Computed values

Q: What does r2SCAN give for the point defect N_{O} in α-aluminium oxide (No. 167) (charge +3, atom: Al with 5 O at 1.77 to 2.02 Å and 1 N at 2.09 Å, 2.1 Å from the defect)?
A: The Al Bader charge q (ground state) is 2.49 e and the shift in the QTAIM atomic charge of Al from its value in the defect-free crystal is -0.02 e.